DFT results

r2SCAN with HSE06 band edges run on chalcopyrite AgAlS2 [I-42d], Sr on Ag's site, in the growth that favours it most (remark: further charges may be stable) finished: formation energy at the VBM for charge state -1 = 6.76 eV
r2SCAN+rVV10 run on AuBa₄I₂Sb [P2/m] finished: nearest-neighbour Ba–Au distance = 3.31 Å, nearest-neighbour Ba–Sb distance = 3.39 Å, nearest-neighbour Ba–I distance = 3.63 Å
r2SCAN run on AlBa₈Sn₂ [C2/m], 119Sn Mössbauer resonance finished: Sn quadrupole splitting = 0.40 mm/s, Vzz at the Sn nucleus = -4.52 ×10²¹ V/m², asymmetry parameter of the electric field gradient at Sn = 0.68
r2SCAN run on CoGa₂MnPt₂Ti₂ [P4̄m2] finished: unsigned quadrupole coupling constant (QCC) of Mn = 0.815 MHz, frequency of the uppermost Mn NQR line = 0.244 MHz